TlPmCdCl6 in P-31c | r2SCAN+rVV10 (remark: 4f levels left out) | hull distance: 76 meV atom⁻¹ | density ρ: 4.02 g/cm3 | heat of formation with spin-orbit effects included: -1.897 eV/atom
Ca5Si2N6 in C2/m | r2SCAN shifted to the HSE06 gap | energy at which direct absorption first reaches 1 per micrometre: 3.76 eV | computed absorption onset relative to the band gap: 0.04 eV | energy at which direct absorption first reaches 10 per micrometre: 4.54 eV | direct contribution to the absorption coefficient at 589 nm: 0.00 per μm | ideal solar conversion efficiency of a 0.5 micron thick PV cell without phonon-assisted absorption: 0.4 %
BaCaPd2Al4 in Amm2 | DFT (r2SCAN) | reflection dip wavelength λ_dip: 400 nm | reflectivity at the dip wavelength: 42 %
RuAs4 in P-1 | hybrid DFT (HSE06) | computed band gap E_g: 1.2 eV
Ca2ScPd4Ga3 in P-4m2 | DFT (r2SCAN) | D(E_F): 0.53 per eV per atom
HfTiI6 in C2/m | r2SCAN+U+rVV10 | atomic volume: 38 A^3/atom
C7H8MnN4O3 in P-1 | r2SCAN+rVV10 | electron effective mass m* (in-plane): 2.4 m0 | electron effective mass m_n* (density of states): 3.5 m0 | 300 K effective density of conduction-band states N_C: 1.7e+20 per cm³ | energy separation to the next conduction band of the same spin: 0.14 eV | energy offset to the CBM of the other spin channel: 0.02 eV | valence-band hole effective mass: 7.3 m0
In2TiO3 in Pnma | r2SCAN+U shifted to the HSE06 gap | computed absorption onset relative to the band gap: 0.20 eV | energy at which direct absorption first reaches 10 per micrometre: 2.39 eV | direct contribution to the absorption coefficient at 589 nm: 3.6 per μm | ideal solar conversion efficiency of a 0.5 micron thick PV cell without phonon-assisted absorption: 23.7 %
C8H14CdCl2N6O2 in P-1 | r2SCAN+rVV10 | average atomic basin volume of cadmium from Bader analysis: 18.3 Å³ | average atomic basin volume of carbon from Bader analysis: 7.0 Å³ | average atomic basin volume of oxygen from Bader analysis: 18.3 Å³ | average atomic basin volume of nitrogen from Bader analysis: 14.2 Å³ | average atomic basin volume of hydrogen from Bader analysis: 5.0 Å³ | average atomic basin volume of chlorine from Bader analysis: 31.6 Å³
Na2CeMgTe4 in P2/m | r2SCAN+rVV10 | shortest Mg–Te bond length: 3.00 Å | shortest Ce–Te bond length: 3.05 Å | shortest Na–Te bond length: 3.18 Å
Co2NiGe2 in Pmma | DFT (r2SCAN) | magnetic moment on the nickel atom: 0.07 μB
YHfCu in Cmcm | DFT (r2SCAN) | elastic constant C44: 48.1 GPa | elastic constant C55: 46.2 GPa | elastic constant C66: 35.3 GPa
InGaSeS in P3m1 | r2SCAN+rVV10 | number of 5s electrons per indium atom in filled states: 1.1 | In 5s-band center vs. VBM (occupied states): -5.64 eV | number of 5p electrons per indium atom in filled states: 1.7 | number of 4s electrons per gallium atom in filled states: 1.1 | Ga 4s-band center vs. VBM (occupied states): -6.83 eV | number of 4p electrons per gallium atom in filled states: 1.7
RbCeZnS3 in Cmcm | r2SCAN+rVV10 | ⟨q_Bader⟩(Rb): 0.83 e | ⟨q_Bader⟩(Ce): 1.87 e | ⟨q_Bader⟩(Zn): 0.84 e | ⟨q_Bader⟩(S): -1.18 e
SrBiBSe4 in C2/m | r2SCAN + spin-orbit coupling | SOC-corrected r2SCAN band gap: 1.15 eV
LiHgCl3 in Cmc21 | r2SCAN+rVV10 | valence-band density-of-states effective mass: 3.7 m0 | effective density of states in the valence band at 300 K: 1.8e+20 per cm³ | splitting of the top two valence bands: 0.00 eV
BaPt3Au2 in P6/mmm | DFT (r2SCAN) | unscreened intraband plasma energy: 4.02 eV | minimum unscreened ħω_p over polarizations: 3.56 eV | −ε_1/ε_2 at 633 nm: 0.19 | solar absorptance of an opaque sample: 43 % | light transmittance τ_v of a 10 nm layer: 23 % | average interband contribution to Im(ε) in the 800–2500 nm range: 24
Bi2MgSe4 in R-3m | r2SCAN+rVV10 shifted to the HSE06 gap | zero-frequency electronic refractive index: 3.46 | electronic dielectric constant: 12.0 | RI at 589 nm: 4.36 | static electronic birefringence: 0.062 | double refraction for 589 nm light: 0.245 | energy at which direct absorption first reaches 1 per micrometre: 1.77 eV
Zr2TiN in Immm | DFT (r2SCAN) | number of 4d electrons per zirconium atom in filled states: 2.9 | Zr 4d-band center vs. E_F (occupied states): -1.74 eV | number of 3d electrons per titanium atom in filled states: 2.6 | Ti 3d-band center vs. E_F (occupied states): -1.74 eV | number of 2p electrons per nitrogen atom in filled states: 4.1 | N 2p-band center vs. E_F (occupied states): -5.19 eV
double perovskite Ba2MgWO6 | DFT (r2SCAN) | electron effective mass m*: 1.20 m0
Rb4Pa3NpO12 in Im-3m | r2SCAN shifted to the HSE06 gap | zero-frequency electronic refractive index: 1.95 | electronic dielectric constant: 3.80 | RI at 589 nm: 1.99 | Abbe no.: 36 | energy at which direct absorption first reaches 1 per micrometre: 4.47 eV | computed absorption onset relative to the band gap: 1.15 eV
Na3Pu2TaN6 in C2/m | DFT (r2SCAN) | atomic volume: 14 A^3/atom
C7H9N3O4 in P-1 | r2SCAN+rVV10 | electron effective mass m*: 5.30 m0
Ba2ZnTeSe5 in Cmc21 | r2SCAN+rVV10 | splitting of the top two valence bands: 0.14 eV